Calculated properties

Within ωB97X-D3(BJ), the reactant complex of the gas-phase reaction HfCpCl3 + Si(OH)(CH3)(OSiH3)2 → Hf(OSi(CH3)(OSiH3)2)CpCl2 + HCl (singlet; second reactant: a molecular model of a silanol beside a methyl; surface modeled: a low-k organosilicate) is found to have a Hf-Cl bond length (bond that breaks during the reaction) of 2.45 Å, a Mayer bond order for the hafnium–chlorine bond that undergoes cleavage in the reaction of 0.88, a H-O bond length (bond that breaks during the reaction) of 0.97 Å, a Mayer bond order for the hydrogen–oxygen bond that undergoes cleavage in the reaction of 0.86, a Hf–O distance (bond formed in the reaction) of 2.29 Å and a MBO(Hf–O) for the bond formed during the reaction of 0.39.

Within PBE0-D3(BJ), gaseous HfCl(NMe2)3 is found to have a coordination bond length Hf-Cl, central atom to ligand of 2.390 Å, a coordination bond length Hf-N, central atom to ligand of 2.010 Å, a partial charge on the central Hf from IAO population analysis of 1.31 e and a Bader charge of the central Hf atom of 2.42 e.

the formation of HfCl₃ and HCl from HfCl₄ and a free H atom via gas-phase abstraction was studied in ωB97X-D3(BJ), where its length of the reacting Hf–Cl bond in the first reactant equals 2.31 Å, its Mayer bond index for the Hf-Cl bond that reacts in the first reactant equals 1.17 and its Hirshfeld stockholder charge of the first reactant's hafnium atom equals 0.66 e.

Within ωB97X-D3(BJ), gaseous HfCl3(OPh) (name: trichloro(phenoxo)hafnium) is found to have a r(Hf-Cl) (center to ligand) of 2.333 Å, a distance between the hafnium and oxygen atoms of 1.888 Å, a chlorine–hafnium–chlorine angle of 110 deg and a ∠Cl–Hf–O of 109 deg.

the transition state of the gas-phase reaction HfCpCl3 + Si(NH2)3 → HfCpCl2 + SiCl(NH2)3 (doublet path; second reactant: a molecular model of a K centre, which is a threefold Si with an unpaired electron; surface modeled: silicon nitride) was studied in ωB97X-D3(BJ) (remark: another of the model's groups binds in the highest saddle, which may lie too low), where its interatomic distance R(Hf-Cl) of the cleaving bond equals 2.54 Å, its Mayer bond index of the breaking Hf···Cl bond equals 0.57, its bond-forming Si···Cl distance equals 2.35 Å and its Mayer bond order of the forming Si-Cl bond equals 0.62.

the transition state of the gas-phase reaction HfCpCl3 + Si(NH2)(OSiH3)3 → Hf(NH2)CpCl2 + SiCl(OSiH3)3 (singlet path; second reactant: a molecular model of an amino group on oxide; surface modeled: silicon oxynitride) was studied in ωB97X-D3(BJ) (remark: another of the model's groups binds in the highest saddle, which may lie too low), where its interatomic distance R(Hf-Cl) of the cleaving bond equals 2.75 Å, its Mayer bond index of the breaking Hf···Cl bond equals 0.45, its interatomic distance R(Si-N) of the cleaving bond equals 1.89 Å, its Mayer bond index of the breaking Si···N bond equals 0.93, its bond-forming Hf···N distance equals 2.27 Å and its Mayer bond order of the forming Hf-N bond equals 0.60.

the reactant complex of the gas-phase reaction HfCp2Cl2 + B(OH)(OSiH3)2 → Hf(OB(OSiH3)2)Cp2Cl + HCl (singlet; second reactant: a molecular model of boron's hydroxyl; surface modeled: silica) was studied in ωB97X-D3(BJ), where its Hf-Cl bond length (bond that breaks during the reaction) equals 2.44 Å, its Mayer bond order for the hafnium–chlorine bond that undergoes cleavage in the reaction equals 0.94, its H-O bond length (bond that breaks during the reaction) equals 0.97 Å, its Mayer bond order for the hydrogen–oxygen bond that undergoes cleavage in the reaction equals 0.85, its Hf–O distance (bond formed in the reaction) equals 3.94 Å and its MBO(Hf–O) for the bond formed during the reaction equals 0.04.

gaseous HfCl2(OMe) (name: dichloro(methoxo)hafnium) was studied in ωB97X-D3(BJ), where its r(Hf-Cl) (center to ligand) equals 2.351 Å, its distance between the hafnium and oxygen atoms equals 1.888 Å, its chlorine–hafnium–chlorine angle equals 124 deg and its ∠Cl–Hf–O equals 118 deg.

Within ωB97X-D3(BJ), the gas-phase reaction HfCpCl3 + SiH(NH2)3 → HfHCpCl2 + SiCl(NH2)3 (second reactant: a molecular model of a hydride on nitride; surface modeled: silicon nitride) is found to have a length of the reacting Hf–Cl bond in the first reactant of 2.35 Å, a Mayer bond index for the Hf-Cl bond that reacts in the first reactant of 1.10, a Hirshfeld stockholder charge of the first reactant's hafnium atom of 0.56 e, a bond distance d(Si–H) (reactant 2, reacting bond) of 1.49 Å, a Mayer bond order (MBO) of the reactive Si–H bond in the second reactant of 0.95 and a Hirshfeld charge on Si in the second reactant of 0.42 e.

gaseous HfCl(OH)⁺ (doublet, cation of: chloro(hydroxo)hafnium) was studied in ωB97X-D3(BJ), where its distance between the hafnium and chlorine atoms equals 2.253 Å, its distance between the hafnium and oxygen atoms equals 1.839 Å and its ∠Cl–Hf–O equals 112 deg.

Within ωB97X-D3(BJ), the reactant complex (RC) of HfCl₄(g) + cyclo[OSiH₂OSiH₂](g) → Hf(OSiH₂OSiH₂Cl)Cl₃(g) (singlet; second reactant: a molecular model of a siloxane ring of two Si; surface modeled: silica) is found to have a Hf-Cl bond length (bond that breaks during the reaction) of 2.39 Å, a Mayer bond order for the hafnium–chlorine bond that undergoes cleavage in the reaction of 0.96, a Si-O bond length (bond that breaks during the reaction) of 1.72 Å, a Mayer bond order for the silicon–oxygen bond that undergoes cleavage in the reaction of 0.82, a Hf–O distance (bond formed in the reaction) of 2.19 Å and a MBO(Hf–O) for the bond formed during the reaction of 0.41.

Within ωB97X-D3(BJ), the reactant complex of the gas-phase reaction HfCp2Cl2 + Si(OH)3(Si(OH)3) → Hf(Si(OH)3)Cp2Cl + SiCl(OH)3 (singlet; second reactant: a molecular model of an oxygen vacancy, which is an Si-Si bond; surface modeled: silica) is found to have a Hf-Cl bond length (bond that breaks during the reaction) of 2.62 Å, a Mayer bond order for the hafnium–chlorine bond that undergoes cleavage in the reaction of 0.63, an internuclear distance R(Si-Si) of the bond that undergoes scission of 2.32 Å, a Mayer BO for the Si-Si bond that undergoes cleavage of 0.89, a Hf–Si distance (bond formed in the reaction) of 3.72 Å and a MBO(Hf–Si) for the bond formed during the reaction of 0.00.

gaseous HfCl4(PMe3) was studied in PBE0-D3(BJ), where its coordination bond length Hf-Cl, central atom to ligand equals 2.346 Å, its coordination bond length Hf-P, central atom to ligand equals 2.771 Å, its partial charge on the central Hf from IAO population analysis equals 1.14 e and its Bader charge of the central Hf atom equals 2.42 e.

the transition state of the gas-phase reaction HfCp2Cl2 + Si(OH)(CH3)(OSiH3)2 → Hf(OSi(CH3)(OSiH3)2)Cp2Cl + HCl (singlet path; second reactant: a molecular model of a silanol beside a methyl; surface modeled: a low-k organosilicate) was studied in ωB97X-D3(BJ), where its interatomic distance R(Hf-Cl) of the cleaving bond equals 3.38 Å, its Mayer bond index of the breaking Hf···Cl bond equals 0.37, its interatomic distance R(H-O) of the cleaving bond equals 1.11 Å, its Mayer bond index of the breaking H···O bond equals 0.52, its bond-forming Hf···O distance equals 2.14 Å and its Mayer bond order of the forming Hf-O bond equals 0.58.

an intermediate in the gas-phase ligand metathesis HfCl₄ + AlH(CH₃)₂ → HfHCl₃ + Al(CH₃)₂Cl (singlet, with both the old and the new bonds) was studied in ωB97X-D3(BJ), where its Hf-Cl bond length (bond that breaks during the reaction) equals 2.63 Å, its Mayer bond order for the hafnium–chlorine bond that undergoes cleavage in the reaction equals 0.47, its Al-H bond length (bond that breaks during the reaction) equals 1.67 Å, its Mayer bond order for the aluminum–hydrogen bond that undergoes cleavage in the reaction equals 0.50, its Hf–H distance (bond formed in the reaction) equals 2.06 Å and its MBO(Hf–H) for the bond formed during the reaction equals 0.44.

gaseous HfCl3(NH3)⁺ (singlet, cation of: amminetrichlorohafnium) was studied in ωB97X-D3(BJ), where its r(Hf-Cl) (center to ligand) equals 2.284 Å, its distance between the hafnium and nitrogen atoms equals 2.259 Å, its chlorine–hafnium–chlorine angle equals 116 deg and its ∠Cl–Hf–N equals 102 deg.